Calculated properties

[r2SCAN+rVV10 + harmonic transition-state theory on rescaled r2SCAN geometries and vibrations] tungsten hemicarbide (W₂C) (P3̄1m), O interstitial migration, fastest diffusion direction, in the (001) plane, p(H₂O) = p(H₂) = 1 bar, assuming a dilute solution and no compound formation (remark: not checked against measurements): log10 of the permeability in atoms/(m s) (100 °C) = -17.5, log10 of the permeability in atoms/(m s) (400 °C) = -0.9, log10 of the permeability in atoms/(m s) (800 °C) = 6.9
[HSE06 ΔSCF] Al2O3 on Ge(001), Ge atom (bonded to 1 O at 1.84 Å and 3 Ge at 2.49 to 2.55 Å; 0.0 Å from the defect's centre; 0.3 Å into the Ge from the interface) at a Ge dangling bond (backed by three Ge) (charge +1; 0.3 Å into the Ge from the interface) in a stack (remark: atoms' shifts narrowly missed their lab check; one small model of the interface; includes a wider rearrangement of the stack): core-level Ge 2p binding-energy shift (relative to the mean line inside the Ge without the defect) = 0.81 eV
[transition-state theory on r2SCAN+rVV10] As₂Se₃ with an amorphous structure, one H2 molecule, one amorphous cell, at the diffusion path's bottleneck, nearest atom 2.2 Å from its center in the gas-free matrix, minimum penetrant–matrix distance H–Se 2.59 Å (remark: not checked against measurements; a learned potential made the glass; a lower path may be missing; uncertain by an order of magnitude or more; a real film may be far more permeable): log10 of the permeability in mol/(m s Pa) (that cell's, dilute gas, 25 °C) = -22.8, log10 of the permeability in mol/(m s Pa) (that cell's, dilute gas, 200 °C) = -19.0, log10 of the permeability in mol/(m s Pa) (that cell's, dilute gas, 400 °C) = -17.1
[rev-vdW-DF2] bare Pt(111), ordered monolayer of the phosphonic acid C12H27O3P (R-PO(OH)2 → RPO3H* + ½ H2, R = dodecyl), 3.75 molecules per nm², 1 per cell: number of gauche bonds in the tails = 0 per cell, mean number of bonds to the surface = 2 per molecule, mean bond length from the molecule's O to the surface's Pt = 2.17 Å
[RPBE] Cu diffusion along the coincidence interface of Ru(0001) with O-terminated α-quartz SiO2(0001), 13:4 heterointerface supercell, azimuthal angle 13.9°, misfit strain of -0.9% and -0.9% accommodated in SiO₂ (remark: the same calculation in r2SCAN missed its lab check; an idealized interface): segregation energy from its most stable site in bulk Ru (negative if bound) = -0.90 eV
[RPBE] Ru at the (310)[001] Σ5 STGB of bcc W, 1.26 solute atoms/nm² (remark: the same calculation in r2SCAN missed its lab check): segregation energy from its most stable site in bulk W (negative if bound) (most stable site) = -0.96 eV
[HSE06 ΔSCF on r2SCAN+rVV10 geometries] hydroxylated α-Al₂O₃(0001) (15.3 bridging OH/nm²), surface O atom (bonded to 2 Al, and to B of the adsorbate; 0.1 Å below the adsorbate-free surface's top heavy atom; one of 2 alike) beside the adsorbed product of the step O-H* + O-BCl2* → (O)2BCl* + HCl (earlier: BCl3 binds at O-H and loses Cl as HCl), surface coverage 0.73 nm⁻² (remark: its lab check passed, but had no case like this; the product may have lower forms): core-level O 1s binding energy (from the vacuum level of the adsorbate-free surface, calibrated to one measured line) = 534.76 eV, core-level O 1s binding-energy shift (relative to the substrate's own line) = 0.61 eV
[r2SCAN on r2SCAN+rVV10 geometries] silanol-terminated SiO₂ (α-cristobalite, (101) face) with 4.9 single ≡Si–OH sites per nm², N atom (in C7H14HfN3; bonded to 2 C and Hf; accepting an H bond from O) of the adsorbed product of the step O-Hf(C5H5)(NMe2)2* + N2H4 → O-Hf(C5H5)(NMe2)(NHNH2)* + HNMe2 (earlier: HfCp(NMe2)3 binds at O-H and loses NMe2 as HNMe2), surface coverage 0.61 nm⁻² (remark: the product may have lower forms): Bader charge of N (ground state) = -1.29 e, Bader charge of N (with the core hole, counting its charge) = -1.21 e, adsorbate's gain of Bader electrons with the core hole (which overstates the charge transfer) = 0.13
[HSE06 ΔSCF] HfO₂/SiO₂ on (001) Si₀.₇₅Ge₀.₂₅ coherently strained to silicon, Si atom (bonded to 1 H at 1.47 Å, 2 Si at 2.31 to 2.33 Å and 1 Ge at 2.39 Å; bonded to the added H; 1.5 Å into the Si0.75Ge0.25 from the Si0.75Ge0.25/SiO2 interface at the channel's upper face) at a Si vacancy with added 4 H (charge 0; 3.0 Å into the Si0.75Ge0.25 from the Si0.75Ge0.25/SiO2 interface at the channel's upper face) in a stack (remark: atoms' shifts narrowly missed their lab check; one small model of the interface; the alloy is an ordered stand-in; the frozen core made Si's shifts 12% too large in test molecules): core-level Si 2p binding-energy shift (relative to the mean line inside the Si0.75Ge0.25 without the defect) = -0.12 eV
[DFT-HSE06] O-site N in amorphous Ga-Zn mixed oxide ([Ga]:[Zn] = 1:2), O site originally coordinated by two Ga (1.89, 1.95 Å) and two Zn (2.09, 2.15 Å), Fermi level at the CBM, relative to ½N₂ and ½O₂ (remark: a learned potential made the glass; not checked against measurements, and a related check on crystals missed; a single hole may be bound too weakly; one site in one model; may include the glass's own relaxation): formation energy (charge 0) = 4.29 eV
[rev-vdW-DF2] the reaction MoH2(EtCp)2* → MoH2(EtCp)* + (EtCp)* on Mo(110) precovered with 9.1 H per nm², 1.75 nm² cell (remark: this method missed its lab check on clean surfaces' barriers; only an estimate, as no saddle converged): energy of the transition state relative to the gas-phase reactant = -3.87 eV, energy of the transition state less that on the clean surface, both relative to the gas = 0.54 eV
[ωB97X-D3(BJ)] gaseous VH(vinyl)3, name: hydridotrivinylvanadium: V-H distance (center to ligand) = 1.624 Å, shortest V-C distance (center to ligand) = 1.972 Å, longest V-C distance (center to ligand) = 2.005 Å, smallest C-V-C angle = 110 degrees, largest C-V-C angle = 127 degrees, smallest C-V-H angle = 83 degrees
[DFT-r2SCAN] sinoite (disilicon dinitride oxide), P-P pair (PSi–PSi), charge 0, atom: N with 1 P at 1.53 Å and 1 Si at 1.66 Å, 1.5 Å from the defect: Bader charge of N (ground state) = -2.14 e, change in the Bader charge of N (from the perfect crystal) = 0.17 e
[rev-vdW-DF2] TaF5 adsorbed on Si-terminated TaSi2(10-12) precovered with 6.5 CH3 per nm², 1.53 nm² cell (remark: this method missed its lab check on clean surfaces; the surface itself rearranges): adsorption energy (negative if bound) = -0.44 eV
[RPBE//rev-vdW-DF2] Si₂H₆* → SiH₃SiH₂* + H* step on Si-terminated t-WSi₂(112) at a CO precoverage of 9.6 nm⁻², A = 1.24 nm² (remark: the surface itself rearranges; the layer rearranges into a lower form than its reference; an adsorbed state may be short-lived; the layer has a lower arrangement that the search missed; counts from the reactant's rearranged layer; the search may have missed a lower arrangement of the layer; may include a further rebuilding of the surface; the layer is metastable; the reactant is unbound in this method, so this means little; the top lies below the separated reactants or products): activation barrier from the adsorbed reactant = 1.25 eV
[DD-PBE0 on HSE06 geometries] monoclinic hafnium(IV) oxide (P2₁/c), Si-Si pair (SiHf–SiHf), charge +1, spin 1/2, about C1 symmetry, nucleus: O with 3 Hf at 2.02 to 2.17 Å, 4.8 Å from the atom with the most spin (remark: the sign means little, as η is near 1): quadrupole coupling eQVzz/h of ¹⁷O = -0.60 MHz
[rev-vdW-DF2] amorphous InGaZnO₄ surface with 6.9 OH groups per nm², band of the antisymmetric C-H stretch of CH3 bonded to Si (the higher in wavenumber of 2 such; 3 modes per cell) at the reacting site after the step O-H* + O-SiMe2(NMe2)* → (O)2SiMe2* + HNMe2 (earlier: SiMe2(NMe2)2 binds at O-H and loses NMe2 as HNMe2), simulation cell of 1.2 nm² (remark: such values missed their lab check in r2SCAN+rVV10; one small patch, and a learned potential made the glass; the product may have lower forms): harmonic wavenumber (intensity-weighted mean) = 3014 cm-1
[PBE0-D3(BJ)/SMD//B3LYP-D4 with no outer waters] aqueous conversion of [MoO(C3H2O4)(H2O)3] (distorted octahedral, singlet, ligand bound by 2 carboxyl O) to [MoO(C3H2O4)(H2O)2] (square pyramidal, singlet, ligand bound by 2 carboxyl O), balanced by liquid water; ligand, in any protonation state: malonate (remark: not checked against measurements): standard Gibbs energy change at 25 °C = 0.4 kJ/mol
[DFT-PBEsol] Ti diffusion along the coincidence interface of Mo(001) with TiN(001), 8:9 heterointerface supercell, azimuthal angle 45°, misfit strain of -0.7% and -0.7% accommodated in TiN (remark: the same calculation in r2SCAN missed its lab check; an idealized interface): segregation energy from its most stable site in bulk Mo (negative if bound) = -0.22 eV
[harmonic transition-state theory on RPBE//rev-vdW-DF2] reaction CoCp(CO)2* → Co(CO)2* + (Cp)* on Co/Si-terminated CoSi(100) precovered with 5.1 I per nm², A = 1.56 nm² (remark: DFT didn't follow the whole path; may be too fast, as any rise to the separated fragments isn't counted; the reactant is unbound in this method, so this means little): log10 of the forward rate constant in s⁻¹ (200 °C) = -2.5, log10 of the forward rate constant in s⁻¹ (300 °C) = 0.2, log10 of the forward rate constant in s⁻¹ (400 °C) = 2.2
[r2SCAN on HSE06 geometries] wurtzite AlN (P63mc), Mg on Al's site next to a vacancy of N, charge +1, spin 1/2, about Cs symmetry, nucleus: Al with 4 N at 1.84 to 1.90 Å, 3.16 Å from the atom with the most spin: quadrupole coupling eQVzz/h of ²⁷Al = -4.27 MHz, net spin on the atom (in its Voronoi cell) = 0.002 electrons
[rev-vdW-DF2//r2SCAN+rVV10] GaSb (110) surface, otherwise clean, reaction PH2* + H* → PH* + H2(g) (elimination from an adsorbed fragment; the group's H leaves with the other site's H) at two bonded surface atoms (Ga-PH2 and Sb-H), surface supercell of 1.58 nm² (remark: not checked against measurements; a higher saddle may lie on the way): activation barrier = 1.13 eV, reverse barrier (from the adsorbed products) = 0.84 eV
[r2SCAN ΔSCF] hafnium(IV) silicate (HfSiO₄) (I4₁/amd), La-F pair (LaHf–FO), charge 0, atom: O with 1 Si at 1.60 Å, 1 Hf at 2.15 Å and 1 La at 2.30 Å, 2.3 Å from the defect (remark: such values missed their lab check): core-level O 1s binding-energy shift (relative to the perfect crystal) = -0.43 eV, initial-state part of the O 1s shift (relative to the perfect crystal) = -0.49 eV, final-state (screening) part of the O 1s shift (relative to the perfect crystal) = 0.06 eV
[r2SCAN+rVV10] hydrogen-covered silicon (111) surface, neutral Te atom on Si's site, surface supercell of 1.15 nm² (remark: this method missed its lab check; includes a rearrangement of the surface): segregation energy from the eighth atomic layer to the second atomic layer (negative if favourable) = -0.43 eV, segregation energy from the eighth atomic layer to the third atomic layer (negative if favourable) = -0.10 eV
[RPBE] carbon segregated at the Cu(111)∥Mo(110) coincidence interface, 1 solute per 1.11 nm², 10:8 surface unit cell match, twist angle 5.3°, Mo strain 0.3% and -1.7% (remark: the same calculation in r2SCAN missed its lab check; an idealized interface, with no sites tried inside the Mo; the conductor would break within itself first): Rice-Wang change in the work of separation per solute atom (negative if embrittling) (solute on the Cu fracture surface) = 1.81 eV
[DFT-r2SCAN] Ge,Ce-codoped polar orthorhombic Hf₀.₅Zr₀.₅O₂ (Pca2₁) with 3.12% Ge and 3.12% Ce on the cation sites, relaxed lattice parameters and positions (zero stress), one Hf₁₅Zr₁₅GeCeO₆₄ SQS, no configurational averaging: mean static permittivity (at fixed strain) = 24.4, static permittivity along the long axis a (at fixed strain) = 20.7, static permittivity along b (at fixed strain) = 26.5, static permittivity along the polar axis c (at fixed strain) = 26.1
[HSE06 on r2SCAN geometries] In-Ga-Zn oxide (amorphous, 4:1:1 metal atomic ratio), In atom (bonded to 6 O; 3.08 Å from the defect) at interstitial H (charge -1; as a hydroxyl; nearest metals In at 2.6 Å, In at 2.7 Å, In at 2.7 Å, In at 3.0 Å and In at 3.1 Å) (remark: such values missed their lab check, which had only other elements; a learned potential made the glass; it may ionize in a larger cell; metals trap two of the electrons, and in HSE06 such forms are almost never as stable as charge +1): quadrupole coupling C_Q of ¹¹⁵In = 88 MHz
[PBEsol ΔSCF on r2SCAN+rVV10 geometries] dimerized Si(100) (2×1) fully covered by NH₂/H pairs, one per dimer, with the NH₂ groups in line along one side of the row, Si atom (in H2ISi; bonded to 2 H and I, and to N of the surface) of reacted SiH2I2 (split into H2ISi (on N) and I (with no bond to the surface)), surface coverage 0.85 nm⁻² (remark: its lab check passed, but had no case like this; other products may be lower): core-level Si 2p3/2 binding energy (from the vacuum level of the adsorbate-free surface, calibrated to one measured line) = 106.19 eV, core-level Si 2p3/2 binding-energy shift (relative to the substrate's own line) = 2.80 eV
[PBEsol on HSE06 geometries] hafnium zirconate (HfZrO₄) (Pc), La-F pair (LaZr–FO), polar orthorhombic phase, Hf and Zr in alternate (001) planes, charge +1, spin 1/2, on the O site with 2 Hf and 1 Zr at a mean 2.11 Å, about C1 symmetry, nucleus: Hf with 7 O at 2.02 to 2.27 Å, 4.02 Å from the atom with the most spin (remark: a lower, rearranged state exists): net spin on the atom (in its Voronoi cell) = 0.008 electrons
[r2SCAN ΔSCF] In-Ga-Zn oxide (amorphous, 2:3:1 metal atomic ratio), O atom (neighbours Ga at 1.81 Å (which has 4 O), Ga at 1.86 Å (4 O); 3.0 Å from the defect) at interstitial H (charge -1; as H on metal; nearest metals In at 1.8 Å, Zn at 1.9 Å, Ga at 2.3 Å, In at 2.6 Å and In at 3.5 Å) (remark: not checked against measurements; a learned potential made the glass; usually not the lowest form at this charge; includes a lasting rearrangement of the glass; without the cell's charged background, about 0.2 eV higher per unit of positive charge): core-level O 1s binding-energy shift (relative to its element's mean in the defect-free film) = -0.31 eV
[DFT-r2SCAN] wurtzite gallium mononitride, Mn-B pair (MnGa–BGa), minimum-energy configuration at every charge state (remark: not checked against measurements): transition level above valence band (+1/0) = 0.81 eV, pressure coefficient of the transition level's height above the valence band (+1/0) = 8 meV/GPa, pressure coefficient of the transition level's depth below the conduction band (+1/0) = 28 meV/GPa
[DFT-r2SCAN] In-Ga-Zn oxide (amorphous, 1:1:2 metal atomic ratio), O atom (bonded to 2 Ga and 1 Zn; 3.11 Å from the defect) at an O vacancy with one H 3.7 Å away (charge -1; as H on metal; the missing O was bonded to 2 Ga and 1 Zn; the metals nearest to the vacant site are Zn at 1.4 Å, In at 1.9 Å, Zn at 2.3 Å, Ga at 3.0 Å and Zn at 3.3 Å) (remark: not checked against measurements; a learned potential made the glass; metals trap two of the electrons, and in HSE06 such forms are almost never as stable as charge +1; without the cell's charged background, about 0.2 eV higher per unit of positive charge; with the core hole its sign may differ): initial-state O 1s binding-energy shift (relative to its element's mean in the defect-free film) = 0.23 eV, initial-state O 1s binding-energy shift (relative to the same atom without the defect) = -0.04 eV